low-density amorphous structure of InGaZnO4 at 5.24 grams per cubic centimetre, O atom (neighbours Ga at 1.85 Å (which has 3 O), In at 2.05 Å (5 O), In at 2.15 Å (5 O); 2.79 Å from the defect) at an O vacancy (charge +1; the missing O was bonded to 1 Ga and 3 Zn; nearest metals Ga at 1.8 Å, Zn at 2.5 Å, Zn at 2.5 Å, Zn at 2.7 Å and Zn at 3.7 Å) | LAK on r²SCAN geometries (remark: not checked against measurements; a learned potential made the glass; this form is never the stable one in HSE06) | A_iso(¹⁷O): -69.4 MHz | ¹⁷O HFC tensor principal value of least magnitude: -56.2 MHz | ¹⁷O hyperfine principal value (intermediate in magnitude): -56.6 MHz | ¹⁷O hyperfine principal value (largest in magnitude): -95.5 MHz